Simulation summary

We ran r2SCAN meta-GGA on Au4SnP10 [R3m] and found that its imaginary part of the interband dielectric function at 0.5 eV is 0.05, its imaginary part of the interband dielectric function at 0.75 eV is 0.27, its imaginary part of the interband dielectric function at 1 eV is 1.7, its imaginary part of the interband dielectric function at 1.25 eV is 6.3, its imaginary part of the interband dielectric function at 1.5 eV is 9.9 and its imaginary part of the interband dielectric function at 2 eV is 10. We ran r²SCAN+rVV10 on C₈H₁₄CuN₄O₆ [P2₁] and found that its n-type DOS effective mass is 13 m₀, its conduction band effective density of states Nc at 300 K is 1.2e+21 per cm³, its energy separation to the next conduction band of the same spin is 0.00 eV, its energy offset to the CBM of the other spin channel is 2.10 eV, its mh* is 24 m₀ and its hole DOS effective mass is 8.4 m₀. We ran r2SCAN meta-GGA on CaTi₂Pt₂ [I4/mmm] and found that its volume-specific absorption cross-section σ_abs/V of a small sphere in H₂O (400–700 nm) is 19 μm²/μm³ and its volume-specific absorption cross-section σ_abs/V of a small sphere in H₂O (700–1350 nm) is 7.5 μm²/μm³. We ran r²SCAN+rVV10 on Pb5SnSe6 [C2/m] and found that its number of electrons in occupied 4p states per Se atom is 4.6 and its VBM-referenced center of mass of the occupied Se 4p partial DOS is -2.83 eV. When alphaII-VO(PO₄) is calculated with r²SCAN+rVV10, the splitting of the top two valence bands is 0.75 eV. We ran r2SCAN meta-GGA on Fr2RbInF6 [Fm-3m] and found that its In–F nearest-neighbor distance is 2.08 Å, its Rb–F nearest-neighbor distance is 2.68 Å and its Fr–F nearest-neighbor distance is 3.38 Å. When Bi₂InNbO₇ [Imma] is calculated with HSE06 hybrid DFT, the theoretical smallest direct gap is 3.10 eV, the theoretical Eg (with SOC) is 2.71 eV and the theoretical lowest direct energy gap with spin–orbit effects is 2.71 eV. In experiments on Bi2InNbO7 (Fd-3m), the optical gap is 2.7 eV (powder, diffuse reflectance) and the band gap is 2.7 eV. We ran r2SCAN meta-GGA on HfTi₂Ni₃PdAs₄ [Pm] and found that its cell volume per atom is 16 Å3/atom. We ran r2SCAN meta-GGA on Hf₂NbGe₆ [C222] and found that its magnitude of the Nb quadrupole coupling constant is 21.3 MHz and its highest pure quadrupole resonance frequency of niobium is 3.55 MHz. We ran r²SCAN+U on Na₂LiCrF₆ [P2₁/c] and found that its conduction-band effective mass is 14.00 m₀. We ran r2SCAN meta-GGA on VMnRu₂ [P4/mmm] and found that its magnitude of the Mn quadrupole coupling constant is 2.08 MHz, its highest pure quadrupole resonance frequency of manganese is 0.625 MHz, its electric field gradient Vzz at Ru is -2.46 ×10²¹ V/m², its asymmetry parameter η of the Ru EFG tensor is 0.65, its magnitude of the Ru quadrupole coupling constant is 27.4 MHz and its highest pure quadrupole resonance frequency of ruthenium is 7.67 MHz. When HoMo6Se8 [R-3] is calculated with r2SCAN meta-GGA, the G is 39.2 GPa, the tensile modulus is 101 GPa, the Poisson's ratio is 0.29, the mass per unit volume is 7.42 g/cc, the bulk modulus B is 77.3 GPa and the AU is 1.2. When NpAsSe [P21/m] is calculated with r2SCAN meta-GGA, the density of states at the Fermi level is 0.057 per eV per atom. When SnGe₂O₆ [C2/c] is calculated with r2SCAN meta-GGA, the n-type DOS effective mass is 0.35 m₀, the conduction band effective density of states Nc at 300 K is 5.1e+18 per cm³, the energy of the next conduction band above the lowest one is 2.98 eV, the mh* is 3.7 m₀, the hole DOS effective mass is 4.4 m₀ and the effective valence band density of states (300 K) is 2.3e+20 per cm³. We ran r²SCAN+rVV10 on K₃CeU₂S₆ [C2/m] and found that its mean Bader atomic volume of potassium is 21.0 Å3, its mean Bader atomic volume of cerium is 20.9 Å3, its mean Bader atomic volume of uranium is 21.6 Å3 and its mean Bader atomic volume of sulfur is 33.4 Å3. We ran r2SCAN meta-GGA on Sc2Hf3TaN6 [C2/m] and found that its imaginary part of the interband dielectric function at 0.5 eV is 43, its imaginary part of the interband dielectric function at 0.75 eV is 111, its imaginary part of the interband dielectric function at 1 eV is 45, its imaginary part of the interband dielectric function at 1.25 eV is 17, its imaginary part of the interband dielectric function at 1.5 eV is 8.3 and its imaginary part of the interband dielectric function at 2 eV is 2.8. When CmBO3 [Pnma] is calculated with r2SCAN meta-GGA, the cell volume per atom is 12 Å3/atom. When FeIrAl2 [Fm-3m] is calculated with r2SCAN meta-GGA, the Fe–Al nearest-neighbor distance is 2.55 Å and the Ir–Al nearest-neighbor distance is 2.55 Å. We ran r2SCAN meta-GGA on Sr₂CeBiO₆ [P2₁/c] and found that its unscreened Drude plasma frequency ħω_p is 1.52 eV, its smallest principal Drude plasma energy ħω_p is 1.42 eV, its lowest plasmon frequency is 0.64 eV, its interband threshold energy Eib is 1.38 eV, its energy width of the transparent range above the plasmon is 0.74 eV and its opaque-surface solar absorptance α_sol is 81 %. We ran r2SCAN meta-GGA on PuCu₂ [Imma] and found that its density of states at the Fermi level is 0.72 per eV per atom. When VRhIrPt [Pmmm] is calculated with r2SCAN meta-GGA, the saturation magnetisation μ_0M_s is 0.12 T and the spin polarization at the Fermi level is 42 %. When CaAg2F8 [P4/mcc] is calculated with r²SCAN + spin-orbit coupling, the SOC-corrected r2SCAN band gap is 1.79 eV. When TiRuAl [Cmcm] is calculated with r2SCAN meta-GGA, the 3d-projected local density of states at the Fermi level per eV per titanium atom is 1.07, the 4d-projected local density of states at the Fermi level per eV per ruthenium atom is 0.35 and the 3p-projected local density of states at the Fermi level per eV per aluminum atom is 0.18. When Mo₂P₄O₁₅ [P2₁] is calculated with r²SCAN+U, the elastic stiffness C11 is 141 GPa, the elastic stiffness C12 is 23.6 GPa, the elastic stiffness C13 is 14.2 GPa, the elastic stiffness C22 is 59.1 GPa, the elastic stiffness C23 is 23.7 GPa and the elastic stiffness C33 is 61.5 GPa.